According to PBEsol+DMFT, Ni$_4$BiP$_3$Te$_4$ (P3m1) has a computed band gap of 0.00 eV. According to r2SCAN, vacancy-ordered double perovskite cesium hexabromostannate(IV) (Fm$\bar{3}$m) has a lowest optical phonon at the zone centre (negative if imaginary) of 33.16 cm⁻¹, a mean electronic relative permittivity of 3.194, a long-wavelength refractive index (mean over directions) of 1.787 and a birefringence (extraordinary less ordinary index) of 0.000. According to DD-RSH-CAM, KLaTi$_2$O$_6$ (C2/m) has a computed smallest direct gap of 7.054 eV. According to r2SCAN, Na$_3$Ag$_2$AuC$_6$ (C2/m) has a mean electronic relative permittivity of 4.131 and a long-wavelength refractive index (mean over directions) of 2.033.